Computed values

[r2SCAN+SOC] Ti2Se [P6_3/mmc] (remark: doubtful: it includes the strain energy of another functional's geometry): formation energy from the elements = -0.81 eV/atom
[DFT-LDA] KNaTeCl6 [P312] (remark: doubtful: it includes the strain energy of another functional's geometry): formation energy from the elements = -1.35 eV/atom
[r2SCAN+D3(BJ)] Cu2TeI5Br [P1]: formation energy from the elements = -0.39 eV/atom
[MS0] ZrHfN2O [I4mm]: formation energy from the elements = -2.35 eV/atom